When Rb₂AgTaS₄ in Fddd is calculated with r2SCAN+rVV10, the electrons per atom (filled shells, Rb 4p) is 6.0, the band centre from the valence band top (filled shells, Rb 4p) is -10.29 eV, the electrons per atom (filled shells, Ag 4d) is 9.8, the band centre from the valence band top (filled shells, Ag 4d) is -3.39 eV, the electrons per atom (filled shells, Ta 5d) is 3.8 and the electrons per atom (filled shells, S 3p) is 4.8.
We ran r2SCAN+rVV10 on C₁₀H₁₈CdO₉ in C2/c and found that its gap slope with pressure is -30.6 meV/GPa, its calculated gap slope with log volume is 0.45 eV, its calculated least direct gap slope with log volume is 0.46 eV and its hydrostatic bulk modulus is 14.9 GPa.
When germanium(IV) fluoride (GeF₄) in I4/mmm is calculated with r2SCAN+rVV10, the mean Bader basin volume (Ge) is 5.6 Å³ and the mean Bader basin volume (F) is 12.5 Å³.
We ran r2SCAN+U on CaMnSiO4(OH) in P212121 and found that its hole mass (along c) is 1.5 m_e, its hole mass (along b) is 1.9 m_e and its hole mass (along a) is 2.0 m_e.